DFT results

PBEsol on rescaled r2SCAN geometries gives cleavage through a sheet of Re on Mo sites in the (001) plane of MoSi2 (I4/mmm) (C11b structure, 2.44 Re per nm² or 1 per 4 primitive cells of the plane, neutral cell, cut between atomic planes 1.33 Å apart, with Si outermost on both sides) (remark: not checked against measurements) a W_sep(with Re) − W_sep(pure) per Re atom for rigid cleavage of -0.20 eV, an ideal cleavage strength (rigid separation, estimated at the opening where the r2SCAN stress peaks) of 36.1 GPa and an estimated change in peak cohesive stress (σ_max − σ_max,pure)/σ_max,pure at the r2SCAN peak-traction opening of 0.6 %.